First-principles data

[DFT (PBEsol)] monoclinic ordered Cd0.25Zn0.75S0.5Se0.5(010) surface (No. 8), d_slab = 4.0 Å: electron affinity χ = 3.48 eV
[PBE0] tetragonal ordered Cs0.75Rb0.25Br (No. 139), potassium on the rubidium site, 1/5 substitution: theoretical largest energy gap near the Fermi level = 6.107 eV, theoretical HOMO-LUMO energy gap ΔE_HL = 6.107 eV
[r2SCAN+SOC] monoclinic ordered ZrS1.25Se0.25Te0.5 (No. 6), freestanding sheet, 1-layer slab: IP = 5.29 eV
[HSE06 hybrid DFT] triclinic In2SbAsS6Se2 (No. 1): density = 3.663 g cm⁻³, average nearest-neighbor distance = 2.318 angstrom, cell parameter a = 6.396 angstrom, b lattice parameter = 6.507 angstrom, unit-cell edge length c = 8.533 angstrom, average distance from As to its 4 nearest neighbors = 2.208 angstrom
[PET-OMat-S (machine-learned potential)] trigonal TaTiC (No. 156) (remark: doubtful: the cell is unstable against strain in DFT): G_H = 83.24 GPa, Young's modulus (Voigt–Reuss–Hill average) = 216.8 GPa, C11 = 375.2 GPa, C12 = 90.19 GPa, C13 = 87.05 GPa, C33 = 363.0 GPa
[PBEsol+U] orthorhombic UPO4Cl(001) surface (No. 63), d_slab = 3.5 Å (remark: doubtful: it includes the strain energy of another functional's geometry): surface formation energy = 0.63 J m⁻²
[r2SCAN meta-GGA] Hf2NiCu3Ga2 (P3m1): formation enthalpy = -0.40 eV atom⁻¹
[HSE06 hybrid DFT] Sr2PdAl (R3m): density of electronic states g(E) within roughly 0.4 eV on either side of the Fermi level = 0.748 states/eV per atom